ωB97M-V//ωB97X-D3(BJ) run on removal of one neutral NC₄H₈ fragment from the free HfCl₃(NC₄H₈)⁻ ion to leave HfCl₃⁻, ligand: pyrrolidino (remark: not checked against measurements) finished: E_diss at 0 K = 3.45 eV
ωB97M-V//ωB97X-D3(BJ) run on gas-phase dissociation Zr(NMe2)2(OH)⁻ → Zr(NMe2)2 + OH⁻ (remark: not checked against measurements; a ground state's spin is unsure; spin-contaminated) finished: E_diss at 0 K = 4.03 eV
ωB97M-V//ωB97X-D3(BJ) run on gas-phase dissociation GaH(OiPr)⁻ → GaH⁻ + OiPr (remark: not checked against measurements) finished: E_diss at 0 K = 3.85 eV
ωB97M-V//ωB97X-D3(BJ) run on the gas-phase dissociation InMe2(NEt2)⁺ → InMe2 + NEt2⁺ (rearranged) (remark: not checked against measurements) finished: E_diss at 0 K = 1.01 eV
ωB97M-V//ωB97X-D3(BJ) run on the gas-phase dissociation Zn(NMe2)2⁺ → Zn(NMe2) + NMe2⁺ (remark: not checked against measurements; a ground state's spin is unsure; the ion is taken intact, though it has a lower isomer) finished: E_diss at 0 K = 4.38 eV
ωB97M-V//ωB97X-D3(BJ) run on gas-phase dissociation Se(SiMe3)Cl⁻ → Se(SiMe3)⁻ + Cl (remark: not checked against measurements) finished: E_diss at 0 K = 2.00 eV
ωB97M-V//ωB97X-D3(BJ) run on gas-phase dissociation WO2(OMe)⁺ → WO(OMe)⁺ + O (remark: not checked against measurements; a ground state's spin is unsure) finished: E_diss at 0 K = 6.03 eV
ωB97M-V//ωB97X-D3(BJ) run on the gas-phase dissociation SbMe2(NCO)⁺ → SbMe2⁺ + NCO (remark: not checked against measurements) finished: E_diss at 0 K = 2.41 eV